DFT results

Ca2BiMnO6 [C2/m] by r2SCAN+U => me* along b 0.95 m0, me* (11° from [10−1]) 1.1 m0, me* (24° from [101]) 1.2 m0
CaBi3O13P3 [P21/m, no. 11] by DFT-r2SCAN => me* along b 0.76 m0, electron mass 15° off the ab-plane normal 2.8 m0, electron effective mass at 15° from the a axis 7.7 m0
GaCuI2Br2 [P1, no. 1] by r2SCAN+rVV10 => me* (12° from [110]) 0.47 m0, me* (8° from [1−10]) 0.53 m0, electron mass 9° off the ab-plane normal 0.75 m0
ScCdTlF6 [Imma, no. 74] by DFT-r2SCAN => me* along b 1.0 m0, me* along a 1.8 m0, electron effective mass me* along the c direction 2.3 m0
Ru2HgO6 [P-31m, no. 162] by DFT-r2SCAN => me* in the ab plane 2.5 m0, electron effective mass me* along the c direction 9.7 m0
InAgLiF6 [P42nm, no. 102] by DFT-r2SCAN => me* in the ab plane 25 m0
AuSe4S2Br2 [P-1] by r2SCAN+rVV10 => electron m* at 14° relative to the c axis 1.8 m0, me* (25° from [1−11]) 6.3 m0, me* (21° from [110]) 8.4 m0
Bi2Se3O10 [C2/c, no. 15] by DFT-r2SCAN => electron effective mass at 17° from the a axis 0.59 m0, me* along b 2.4 m0, electron mass 17° off the ab-plane normal 6.6 m0